compound  space group  system  theory  defect formation energy with EF halfway between the VBM and CBM [eV]
Cs5BiMo4O16  #15  Cs monovacancy, Wyckoff position 8f (0.12, 0.19, 0.95), at the chemical potential limit most favorable to the defect  r2SCAN with HSE06 band edges  0.11
2H-indium arsenide  -  Sn replacing In, in the growth limit that most favours this defect  r2SCAN+rVV10 with HSE06 band edges  -0.17